Simulation summary

Compound	Symmetry	Method	Result
BaSr₂SiO₅	I4/mcm, no. 140	r2SCAN	theoretical bandgap energy 4.5 eV
Mn2Ag15O3	C2/m	r2SCAN	V/N 16 Å^3/atom
Mn2PSe	C2	r2SCAN+rVV10	largest local moment 3.89 μ_B; μ0M 0.00 T; abs(P(EF)) 0.0 %; energy by which FM order is favored over the best competing order -24 meV per magnetic atom
SrLaFeTcO₆	P2₁, no. 4	r2SCAN	ΔEf -2.6 eV per atom